Simulation summary

| Crystal | Symmetry | Case | Method | Remark | Result |
|---|---|---|---|---|---|
| Si-I | - | Pt substitutional next to a Se substitutional, total spin moment of 0 μB in the +2 charge state and 1 μB in the +1 charge state | r2SCAN meta-GGA | this method missed its lab check | (+1/+2) thermodynamic transition level above the valence band edge 0.12 eV; (+1/+2) thermodynamic transition level below the conduction band edge 0.65 eV |
| Rh_i in amorphous LaAlO3 | - | ensemble mean over amorphous models, lowest-energy site in each | r²SCAN+rVV10 on r²SCAN geometries | not checked against measurements; a learned potential made the glass | (+2/+3) thermodynamic transition level above the valence band edge 0.91 eV; (+1/+2) thermodynamic transition level above the valence band edge 1.53 eV; (-1/+1) thermodynamic transition level above the valence band edge 2.64 eV |
| bixbyite In2O3 | - | Cu interstitial | r²SCAN with HSE06 band edges | a lower state may be missing; less sure for a partly filled d or f shell; an unsure finite-size correction; the host's gap may be too narrow | (+2/+3) thermodynamic transition level above the valence band edge 0.53 eV; (+2/+3) thermodynamic transition level below the conduction band edge 2.07 eV |
| Co_i in amorphous Na2Si2O5 | - | ensemble mean over amorphous models, lowest-energy site in each | r²SCAN+rVV10 on r²SCAN geometries | not checked against measurements; a learned potential made the glass | (+1/+2) thermodynamic transition level above the valence band edge 2.33 eV; (0/+1) thermodynamic transition level above the valence band edge 3.44 eV; (-1/0) thermodynamic transition level above the valence band edge 3.55 eV |
| Ru_i in amorphous Ge2As3Se5 | - | ensemble mean over amorphous models, lowest-energy site in each | HSE06 on r²SCAN geometries | not checked against measurements; a learned potential made the glass; the guest binds to a flaw of the glass in some cells; charge or spin leaves the guest in some cells; a charge between them is left out, as it didn't stay on the guest; inside a band | (+2/+4) thermodynamic transition level above the valence band edge -0.26 eV |
| α-Al2O3 | R-3c, No. 167 | Ca incorporated on the Al sublattice next to Zr incorporated on the Al sublattice, global-minimum configuration found for each charge state | HSE06 hybrid DFT | not checked against measurements | (-1/0) thermodynamic transition level above the valence band edge 6.58 eV; pressure coefficient of ε(0/-1) − E_V 15 meV/GPa; pressure coefficient of E_C − ε(0/-1) 36 meV/GPa |
| rhombohedral TiZrPb2O6 | R3m, No. 160 | Ir incorporated on the Pb sublattice, at the 3a Wyckoff position with 9 O nearest neighbours, average distance 2.77 Å | DD-RSH-CAM | a lower state may be missing; spin-orbit coupling matters here, and is left out; less sure for a partly filled d or f shell | (-1/0) thermodynamic transition level above the valence band edge 2.20 eV; (-1/0) thermodynamic transition level below the conduction band edge 2.22 eV |
| m-HfO2 | - | C incorporated on the O sublattice next to an O monovacancy, first O site 3-coordinate by Hf, mean 2.08 Å, second O site 3-coordinate by Hf, mean 2.08 Å, spin-only moments 1 μB (charge +3) and 0 μB (charge +2), charge +2 in a higher-lying local minimum | HSE06 hybrid DFT | it has rearranged away from the named sites; one charge is never the lowest (negative U) | (+2/+3) thermodynamic transition level above the valence band edge 2.87 eV; (+2/+3) thermodynamic transition level below the conduction band edge 2.85 eV |